Calculated properties

We ran transition-state theory on r2SCAN+rVV10 on the reaction [CH3O3S]* + MoO2Cl2 → Cl* + [CH3O3S]MoO2Cl at a full inhibitor layer of methanesulfonic acid (bound by MeSO3H + OH* → CH3SO3* + H2O; 3.6 per nm²), less one molecule per cell, on non-crystalline Al₂O₃ with 7.2 surface OH groups per square nanometer (1.11 nm² cell, gas at 10 Pa) (remark: not checked against measurements; one patch of a glass that a learned potential made; the slab has a lower form; with estimated vibrations) and found that its log10 of the net rate per site in s⁻¹ at 250 °C, ignoring competing reactions is -6.1, its log10 of the net rate per site in s⁻¹ at 400 °C, ignoring competing reactions is -4.8 and its log10 of the net rate per site in s⁻¹ at 550 °C, ignoring competing reactions is -4.0. We ran ωB97M-V//ωB97X-D3(BJ) on the gas-phase dissociation YBr3 → YBr2 + Br (remark: not checked against measurements) and found that its bond cleavage energy at 0 K is 4.62 eV. We ran LAK on r2SCAN geometries on an In atom (bonded to 5 O; 3.80 Å from the defect) at an O vacancy holding one H (charge +1; as H on metal; the missing O was bonded to 2 In and 1 Ga; nearest metals Ga at 1.8 Å, In at 2.3 Å, In at 2.4 Å, Ga at 3.3 Å and In at 3.4 Å) in InGaZnO₄ (amorphous, low density, 5.24 g/cm³) (remark: such values missed their lab check, which had only other elements; a learned potential made the glass) and found that its ¹¹⁵In nuclear quadrupole coupling constant (C_Q) is 162 MHz. We ran transition-state theory on RPBE with r2SCAN+rVV10's prefactor on one Ir adatom on Ir(111) with substitutional Mg at x = 0.25 in the first atomic layer (remark: not checked against measurements; the added element's arrangement is assumed; the prefactor is assumed, and may be tenfold off) and found that its surface exchange rate per path for the adatom at 25 °C is 0.00017 s⁻¹, its surface exchange rate per path for the adatom at 100 °C is 0.30 s⁻¹, its surface exchange rate per path for the adatom at 250 °C is 1500 s⁻¹ and its surface exchange rate per path for the adatom at 400 °C is 170000 s⁻¹. We ran transition-state theory on optB88-vdW//r2SCAN+rVV10 (no better than guessing on published processes) on the initial uptake of MoCl5 after the inhibitor (dimethylamino)trimethylsilane (100 Pa; a full layer wherever it stays) on bare Mo(110) versus bare amorphous HfO2 (precursor at 10 Pa) (remark: r2SCAN+rVV10 missed its lab check on sticking probabilities; first steps on ideal surfaces, not a film's selectivity; one patch of a glass that a learned potential made; this approach missed its lab check on selectivity; uptake on Mo(110) may be too high; uptake on bare HfO2 may be too high) and found that its log10 of the uptake rate on Mo(110) over that on bare HfO2 (250 °C) is 0.0, its log10 of the uptake rate on Mo(110) over that on bare HfO2 (400 °C) is 0.0 and its log10 of the uptake rate on Mo(110) over that on bare HfO2 (550 °C) is 0.0. When gaseous MoCpH(CO)2 (name: dicarbonyl(cyclopentadienyl)hydridomolybdenum) is calculated with ωB97M-V//ωB97X-D3(BJ) (remark: not checked against measurements), the VDE (anion) is 2.23 eV. We ran transition-state theory on r2SCAN+rVV10 on the reaction MoCl5 → MoCl4* + Cl* at a full inhibitor layer of pentanenitrile (bound by BuCN → C5H8N* + ½ H2; 2.7 per nm²), less one molecule per cell, on W (110), bare (1.48 nm² cell, gas at 10 Pa) (remark: not checked against measurements; from a constrained structure, not a true saddle; other bonds change too; with estimated vibrations) and found that its log10 of the net rate per site in s⁻¹ at 250 °C, ignoring competing reactions is 4.1, its log10 of the net rate per site in s⁻¹ at 400 °C, ignoring competing reactions is 4.1 and its log10 of the net rate per site in s⁻¹ at 550 °C, ignoring competing reactions is 4.0. When TiF₄ adsorbed at the hydroxylated (001) surface of anatase TiO₂, with a terminal OH density of 4.7 nm⁻² (coverage 0.78 per nm², intact) is calculated with r2SCAN+rVV10 (remark: partly dissociated, with a bond stretched by over 18%; the real surface's reconstruction is left out), the net atoms-in-molecules (Bader) charge on the adsorbate is -0.31 e and the adsorption-induced vacuum level shift is 0.13 eV.